Cs3Cu2O4 [Cmcm, No. 63] was studied in r²SCAN, where its formation energy equals -1.17 eV/atom.

Br2I2MgNa2 [Cmmm, No. 65] was studied in r2SCAN+rVV10, where its formation energy equals -1.55 eV/atom.

Within r2SCAN+rVV10, C12H14N2O2 [P-1, No. 2] is found to have a formation energy of -0.24 eV/atom.

Within r2SCAN+rVV10, Ba2LaPt [Amm2, No. 38] is found to have a formation energy of -0.52 eV/atom.

Sc(NO3)2(OH)·3H2O [P-1] was studied in r2SCAN+rVV10, where its formation energy equals -1.19 eV/atom.

Ge4Pd7Y3 [C2/m, No. 12] was studied in r²SCAN, where its formation energy equals -0.88 eV/atom.

Within r²SCAN, YMn4Fe8 [I4/mmm] is found to have a formation energy of 0.14 eV/atom.

Within r²SCAN, IrMgPtSc [P4mm, No. 99] is found to have a formation energy of -0.99 eV/atom.

Br4I2K2Tc [C2/m, No. 12] was studied in r2SCAN+rVV10, where its formation energy equals -1.14 eV/atom.

Ga2MnPd3 [P4/mmm, No. 123] was studied in r²SCAN, where its formation energy equals -0.56 eV/atom.

Within r2SCAN+rVV10, Ac2Br2Si [P-3m1, No. 164] is found to have a formation energy of -1.60 eV/atom.

Within r2SCAN+rVV10, Ba8P5 [C2/m, No. 12] is found to have a formation energy of -1.12 eV/atom.

Within r2SCAN+U, GdCu3Mn4O12 [Im-3] is found to have a formation energy of -1.85 eV/atom.

CaFeSi2 [P2_1/m, No. 11] was studied in r²SCAN, where its formation energy equals -0.40 eV/atom.

Within r²SCAN, NpO4Rb2 [I4/mmm, No. 139] is found to have a formation energy of -2.71 eV/atom.

Within r²SCAN, Ni2Si [Cmcm] is found to have a formation energy of -0.44 eV/atom. In the lab, Ni2Si (orthorhombic, Pnma) shows a formation enthalpy of -34.1 kcal/mol, or -0.493 eV/atom (298 K).

AgK2Se4Ta [Fddd, No. 70] was studied in r2SCAN+rVV10, where its formation energy equals -1.05 eV/atom.

Within r²SCAN, Sr2ZnMoO6 [P21/c] is found to have a formation energy of -2.59 eV/atom.

Within r²SCAN, CuNi15Zn4 [P4/mmm, No. 123] is found to have a formation energy of -0.07 eV/atom.

Ga4Pd5Y2 [Fmmm, No. 69] was studied in r²SCAN, where its formation energy equals -0.75 eV/atom.

CsHf2(PO4)3 [R-3c] was studied in r²SCAN, where its formation energy equals -3.00 eV/atom.

Y2ScNi2 [C2/m] was studied in r²SCAN, where its formation energy equals -0.32 eV/atom.

Within r²SCAN, Cr4PtW [F-43m, No. 216] is found to have a formation energy of 0.17 eV/atom.

Within r2SCAN+U, LuNi2O4 [Fd-3m, No. 227] is found to have a formation energy of -1.97 eV/atom.

CuHfInSe3 [P2_1/m, No. 11] was studied in r²SCAN, where its formation energy equals -0.92 eV/atom.

Ag2Cd3O14P4 [P-1, No. 2] was studied in r²SCAN, where its formation energy equals -1.93 eV/atom.

CuMnTe2Tl [I-4m2, No. 119] was studied in r2SCAN+rVV10, where its formation energy equals -0.37 eV/atom.

CoNi [P4/nmm, No. 129] was studied in r²SCAN, where its formation energy equals 0.00 eV/atom.

Within r2SCAN+U, FeO4V [Imma, No. 74] is found to have a formation energy of -2.03 eV/atom. As measured, FeO4V (P-1) has a formation enthalpy of -277.72 kcal/mol (298 K).

Within r²SCAN, F12Hg3K4Na [Im-3m, No. 229] is found to have a formation energy of -2.23 eV/atom.

Within r²SCAN, Dy2GeO5 [C2/c, No. 15] is found to have a formation energy of -3.20 eV/atom.

Within r²SCAN, PdSn5 [I4/mcm, No. 140] is found to have a formation energy of -0.01 eV/atom.